When an O vacancy with 2 N in place of 2 O beside it near the interface of monoclinic HfO2(001) on amorphous SiO2 (interface 1, 0.2 Å deep in the monoclinic HfO₂) is calculated with HISS (remark: one site in one model; a metastable level in HSE06; involves a charge at which two N have bonded as N2 or its anion; the defect moves or rebonds away from this site; a nearby site is lower; a lower state of another sort isn't counted; includes a wider rearrangement of the stack; the same calculation in HSE06 missed its lab check), the CTL (+5/+4) relative to the m-HfO₂ VBM is 3.06 eV.